Simulation summary

Task: estimate the GAM result for Na substituting for Y in YVO4 (C2/c) (1 in 4) (remark: doubtful).
Answer: net spin moment of the cell 0.421 μB and largest spin moment on one atom 0.109 μB